First-principles data

Calculations on F on the O site in alpha-quartz SiO2 (charge -1, C1 symmetry, atom: the defect's F, with 1 Si as neighbours) with r2SCAN yield a highest local vibrational mode (LVM) frequency with only this atom allowed to move of 532 cm^-1, a single-atom vibrational frequency along the axis of intermediate stiffness with all other atoms frozen of 282 cm^-1 and a single-atom vibrational frequency in the softest direction with all other atoms frozen of 265 cm^-1.